| formula | symmetry | theory | shear modulus of elasticity [GPa] | Young's modulus E [GPa] |
|---|---|---|---|---|
| Zr2Co17 | R-3m | DFT (r2SCAN) | 81 | 212 |
| CaAg₂Cd₉ | I4₁/amd, tetragonal | DFT (r2SCAN) | 19 | 51 |
| Sc₂GaTe | P6₃/mmc, hexagonal | DFT (r2SCAN) | 35 | 89 |
| YWC₂ | Pnma, orthorhombic | DFT (PBEsol) | 126 | 317 |